Calculated properties

Calculations on GeSb$_2$SeTe$_3$ (space group R3m, rhombohedral) (uniaxial strain ∥ [0001]: +2.4%) with PBEsol yield a mean strain normal to the load axis of -0.650 %.

With HSE06@PBE, we obtain for a sheet of SnGeSeTe a calculated min. direct gap of 0.960 eV.